Simulation summary

| compound | symmetry | method | total magnetic moment per atom [Bohr magnetons per atom] |
|---|---|---|---|
| In3 Se4 | No. 164 | r2SCAN+rVV10 | 0.00 |
| B1 Li1 O2 | No. 36 | r2SCAN | 0.00 |